Simulation summary

orthorhombic NbNiTeSe (#53) was studied in r2SCAN+rVV10, where its NN Ni–Se separation equals 2.40 angstrom, its NN Ni–Te separation equals 2.58 angstrom and its NN Nb–Se separation equals 2.62 angstrom.